Simulation summary

- In2SnSe (110) surface (I-42d, #122), film thickness 9.0 Å: TASK theoretical smallest direct gap 1.348 eV
- Sr3BeN2O (110) surface (P4/mmm, #123), film thickness 10.6 Å: GGA-PBEsol electron affinity 1.92 eV
- SrMg2Pd (Cmcm, #63), V_{Sr}^{0} center, 32-atom host supercell: r²SCAN density of states within about 0.4 eV of the Fermi level 0.507 states/eV per atom
- Ba2GeO2S2 (P2_1/m, #11): HSE lattice constant a 6.672 Å, lattice constant b 6.191 Å, lattice constant c 8.069 Å, density 4.647 g/cm³, mean distance to the nearest neighbour 2.168 Å, β of the conventional cell 108.0 °
- mixed-valence perovskite CsAuBr3 (100) surface, film thickness 3.8 Å: PET-OMat-S (machine-learned potential) surface energy 0.08 J/m2
- HfWSi (Pnma, #62), Al_{Si} center, on 1 of 8 sublattice sites: GAM density of states within about 0.4 eV of the Fermi level 0.360 states/eV per atom
- Hf2ZrRhAu2Al3 (010) surface (Amm2, #38), film thickness 17.4 Å: optB88-vdW density of states within about 0.2 eV of the Fermi level 0.537 states/eV per atom
- Nb2CuZn3 (10-10) surface (P6_3/mmc, #194), film thickness 13.0 Å: vdW-DF-cx theoretical band gap 0.00 eV
- ordered Hg0.375Zn0.625S (Pm, #6), Hg_{Zn}^{0} center (site 2 of 5), relative to the pure elements, supercell of 32 atoms: MACE-MPA-0+D3(BJ) (machine-learned potential) formation energy 1.29 eV
- LiEuO2 (100) surface (Pnma, #62), film thickness 5.6 Å: r²SCAN electron affinity 3.82 eV
- Cd2ZnSeTe2 (I-4m2), (100) surface, 11.0 Å film: HSEsol theoretical band gap 1.96 eV
- MgPtTe (F-43m), neutral Mg vacancy, 24-atom cell, from the pure elements: GGA-PBEsol formation energy 1.38 eV
- Pd6AuSb2 (C2/m, #12): PET-OMat-S (machine-learned potential) shear modulus (Hill average) 18.74 GPa, Young's modulus (Hill average) 52.72 GPa, Poisson's ratio (Hill average) 0.407, longitudinal speed of sound in a polycrystal 3.202 km/s, transverse speed of sound in a polycrystal 1.268 km/s, elastic Debye temperature 166.1 K
- InGaB4As6 (Cm, #8): SCAN (remark: doubtful) mean electron effective mass 0.28 m_e
- Cd3HgSe2S2 (Amm2, #38): HSE formation energy -0.62 eV/atom
- YCuSi (P6_3/mmc, #194): r²SCAN density of states within about 0.4 eV of the Fermi level 0.413 states/eV per atom
- MnAgZn (110) surface (P4/nmm, #129), film thickness 3.9 Å: LDA density of states within about 0.2 eV of the Fermi level 0.860 states/eV per atom
- β-Ti3Au, Pb_{Au} center, on 1 of 8 sublattice sites: GGA-PBEsol density of states within about 0.4 eV of the Fermi level 1.036 states/eV per atom
- Zr2Nb2C3 (R3m, #160), V_{Nb}^{0} center (3-fold site), 28-atom host supercell: r²SCAN mean outward shift of the defect site's first shell of neighbours 0.078 Å, largest shift of a host atom 0.087 Å
- Sc3Co2Pd (P4/mmm), (110) surface, 6.7 Å film: LDA work function 3.65 eV
- SrAu4Sb (F-43m, #216): r2SCAN+D4 density of states within about 0.4 eV of the Fermi level 0.334 states/eV per atom
- Ba3LaO4 (Pmn21), (010) surface, 7.6 Å film: HSE density of states within about 0.2 eV of the Fermi level 0.220 states/eV per atom
- Ca2Al2Se5 (P-3m1), neutral Se vacancy (6-fold site), 36-atom cell, from the pure elements: LDA (remark: doubtful: it includes the strain energy of another functional's geometry) formation energy 4.32 eV
- low-pressure magnesium boron nitride, Mo_{Mg} center (4-fold site), on 1 of 24 sublattice sites: HSE (remark: doubtful: differences from other cells or methods may come from unequal k-meshes, smearings or other settings) largest spin moment on one atom 1.009 μB
- Ra2ScPtO6 (Fm-3m, #225), V_{O}^{0} center, relative to the pure elements, supercell of 40 atoms: r²SCAN formation energy 2.46 eV
- hexagonal beta-CuCNS, Pd_{Cu} center, on 1 of 8 sublattice sites: r2SCAN+rVV10 (remark: doubtful) net spin moment of the cell 0.500 μB, largest spin moment on one atom 0.184 μB
- In6Al2PtO8 (Fm-3m, #225): HSE formation energy -1.83 eV/atom
- TiAlIr2Co8 (P-4m2, #115): TM net magnetic moment 1.10 μB/atom
- PbCd3Se3Te (Pmm2, #25), V_{Se}^{0} center (next to 3 Cd and 1 Pb), relative to the pure elements, supercell of 32 atoms: r²SCAN formation energy 2.63 eV
- AgAl3 (010) surface (Pmmn, #59), film thickness 6.0 Å: mTASK (remark: doubtful) density of states within about 0.2 eV of the Fermi level 0.353 states/eV per atom
- Ba3Fe2AlO9 (P-3m1, #164), Ca_{Ba} center (site 2 of 2), on 1 of 9 sublattice sites: r2SCAN+rVV10 (remark: doubtful: the cells may differ in a second way, such as a distortion that only some of them made, so their differences needn't come from the stated change) substitution energy -0.17 eV
- BaPr2ZnO5 (I4/mcm, #140): GGA-PBEsol density of states within about 0.4 eV of the Fermi level 1.162 states/eV per atom, spin polarisation near the Fermi level 99.96 %, largest spin moment on one atom 1.826 μB